Simulation summary

We ran hybrid DFT (HSE06) on Hf on Al's site next to a vacancy of Al in alpha-Al2O3 (space group R-3c) (charge +2, spin 2, about C1 symmetry, nucleus: O with 3 Al at 1.90 to 2.05 Å, 2.84 Å from the atom with the most spin) (remark: the ground state is unsure) and found that its ¹⁷O Fermi contact term is -13.6 MHz, its uniaxial hyperfine constant b of the oxygen-17 nucleus (A∥ = a + 2b) is -30.6 MHz, its ¹⁷O quadrupole coupling constant is -12.9 MHz, its asymmetry parameter of the electric-field-gradient (EFG) tensor is 0.15, its Voronoi spin population of the atom is 0.808 electrons and its s-orbital spin population in the atom's PAW sphere is 0.013 electrons.
We ran hybrid DFT (HSE06) on the Ta-Y pair (TaHf–YHf) in monoclinic HfO₂ (space group No. 14) (charge +1, spin 1/2, about C1 symmetry, nucleus: O with 1 Ta at 1.90 Å, 1 Hf at 2.18 Å and 1 Y at 2.21 Å, 2.88 Å from the atom with the most spin) and found that its ¹⁷O Fermi contact term is -3.52 MHz, its uniaxial hyperfine constant b of the oxygen-17 nucleus (A∥ = a + 2b) is -3.22 MHz, its ¹⁷O quadrupole coupling constant is -0.90 MHz, its asymmetry parameter of the electric-field-gradient (EFG) tensor is 0.89, its Voronoi spin population of the atom is 0.017 electrons and its s-orbital spin population in the atom's PAW sphere is 0.001 electrons.
We ran r2SCAN on HSE06 geometries on Rh replacing Zr (RhZr) in monoclinic ZrO₂ (charge -2, spin 1/2, about C1 symmetry, nucleus: O with 3 Zr at 2.11 to 2.23 Å and 1 Rh at 2.19 Å, 2.19 Å from the atom with the most spin) (remark: this charge is never the stable one; in a test radical the isotropic part was over 25% off the all-electron value) and found that its ¹⁷O Fermi contact term is -21.8 MHz and its uniaxial hyperfine constant b of the oxygen-17 nucleus (A∥ = a + 2b) is -2.13 MHz.